Calculated properties

formula  space group  case  theory  remark  result  measured
LiGaS2  P-3m1  (10-10) surface, 18.3 Å film  PBE+D3(BJ)  -  calculated band gap 1.43 eV  bulk LiGaS2 (Pna21): band gap 4.15 eV
LuCu5  F-43m  -  WC  -  density of states within about 0.4 eV of the Fermi energy 0.480 states/eV per atom  -
MgNi2Ga intermetallic  #225  (110) surface, 4.1 Å film  r²SCAN  -  specific surface energy 1.19 J/m^2  -
Ti2Sn2S7Se  #156  substitutional Al on the Sn site (Al(Sn)) (site 2 of 2), 1 in 6  PBE+D3(BJ)  -  unit-cell parameter a 3.516 Å; cell parameter along the c axis 22.86 Å; doped-site bond distance d_avg, averaged over the 6 nearest neighbours 2.420 Å; relative variation of the volume per atom -2.655 %  -
ThAgPO  -  slab model of the (100) surface, about 8 Å thick (on the ordered crystal's own axes), with Sn for the outermost Th  r2SCAN+SOC  -  density of states within about 0.2 eV of the Fermi energy 0.554 states/eV per atom  -
CoPdNi intermetallic  #156  -  GGA-PBE  -  net spin moment 0.91 μB/atom  -
Pt2S3Te  P3m1  Cl substituting for S (site 2 of 3), 1 in 12  PBE+D3(BJ)  -  energy of substitution 0.17 eV  -
HfNbCN  #160  substitutional W on the Nb site (W(Nb)), 1 in 7  rev-vdW-DF2  -  density of states within about 0.4 eV of the Fermi energy 0.324 states/eV per atom  -
fluorite-type LuH2  Fm-3m  neutral C interstitial, 24-atom cell  TPSS  -  density of states within about 0.4 eV of the Fermi energy 0.127 states/eV per atom  -
Cd3S2Te  #156  neutral missing Cd atom (v(Cd)) (next to 1 S and 3 Te), under -3% of biaxial strain in the (0001) plane (on the ordered crystal's own axes), 24-atom cell, from the pure elements  DFT-LDA  -  E_f 1.06 eV  -
Co2NiSi6 (cobalt nickel silicide)  #71  (100) surface, 5.7 Å film  vdW-DF-cx  doubtful: it includes the strain energy of another functional's geometry  specific surface energy 2.05 J/m^2  -
BaSrZr2O6 (barium strontium zirconium oxide)  #121  -  rigid-ion Morse (force field)  -  K0 158 GPa  -
CdHgSTe  #160  (11-20) surface, 4.5 Å film  GGA-PBE  -  specific surface energy 0.09 J/m^2  -
AgAuCu3Al5 intermetallic  #8  -  SevenNet-0 (machine-learned potential)  -  K0 110 GPa  -
rutile WO2  P42/mnm  (001) surface, 6.8 Å film  WC  doubtful: it includes the strain energy of another functional's geometry  specific surface energy 1.83 J/m^2  -
HfSnS2Se2  #10  neutral missing Se atom (v(Se)), under +0.5% of biaxial strain in the (100) plane, 24-atom cell, from the pure elements  PBE+D3(BJ)  -  E_f 1.19 eV  -
ε-TaN  #189  (10-10) surface, 7.5 Å film  AM05  -  vacuum work function 3.84 eV  TaN (phase not stated): work function 4.3 eV (film, approximate, gate metal)
HfSiSe  #129  (100) surface, 8.9 Å film  r²SCAN  doubtful: it includes the strain energy of another functional's geometry  specific surface energy 1.89 J/m^2  -
zinc-blende CuCl  F-43m  Te substituting for Cl, 1 in 16  GGA-PBE  -  energy of substitution 1.07 eV  -
TaWSe4 (tantalum tungsten selenide)  #187  substitutional Br on the Se site (Br(Se)) (next to 3 Ta), 1 in 16  rev-vdW-DF2  -  unit-cell parameter a 3.373 Å; cell parameter along the c axis 13.05 Å; doped-site bond distance d_avg, averaged over the 3 nearest neighbours 2.690 Å; relative variation of the volume per atom 0.262 %  -
VTiTaC3 (vanadium titanium tantalum carbide)  #107  (110) surface, 8.6 Å film  GGA-PBE  doubtful: it includes the strain energy of another functional's geometry  specific surface energy 1.38 J/m^2  -
Rb3AuO2 (rubidium gold oxide)  #167  substitutional Cd on the Au site (Cd(Au)), 1 in 4  PBE+D3  doubtful: the moment doesn't fit the electron count, so bands are partly filled on this k-mesh  total spin magnetic moment of the cell 0.554 μ_B; largest atomic spin magnetic moment 0.089 μ_B  -
BaSnO3  Cmmm  neutral O vacancy (site 2 of 2), under -1.2% of biaxial strain in the (110) plane, 30-atom cell, from the pure elements  GGA-PBEsol  doubtful: it includes the strain energy of another functional's geometry  E_f 3.85 eV  -
GaS (gallium sulfide)  -  substitutional Se on the S site (Se(S)) in a sheet, 1 in 18  MACE-MPA-0 (machine-learned potential)  -  energy of substitution 0.17 eV  -
Zr2TaAu  Ama2  -  EAM (force field)  -  average volume per atom 21.4 A^3/atom  -
monoclinic LaTaO4  P21/c  (001) surface, 7.6 Å film  GGA-PBE  -  electron affinity χ 1.56 eV  -
Hf3Ge2  P4/mbm  (100) surface, 3.5 Å film  GGA-PBEsol  -  specific surface energy 2.40 J/m^2  -
alpha-TiNI  -  2D sheet, 2 layers  PBE+D3(BJ)  -  vacuum work function 5.28 eV  -
HfN (hafnium nitride)  #194  -  GGA-PBEsol  -  unit-cell parameter a 3.120 Å; cell parameter along the c axis 5.379 Å; density 14.10 g/cm³; mean NN distance 2.248 Å; shortest interatomic distance d_min 2.248 Å  HfN (Fm-3m): density 13.8 g/cm³
TiNbSi4 (titanium niobium silicide)  #38  neutral missing Si atom (v(Si)) (site 1 of 4), 30-atom cell  GGA-PBEsol  -  average outward movement of the atoms coordinating the defect site -0.059 Å; largest host-atom relaxation distance 0.264 Å  -
Cd2MgS3  P3m1  (11-20) surface, 6.1 Å film  TPSS  -  electron affinity χ 3.57 eV  -
A-type Y2O3  P-3m1  (0001) surface, 11.6 Å film  DFT-LDA  -  electron affinity χ 2.56 eV  Y2O3 (Ia-3): electron affinity 1.84 eV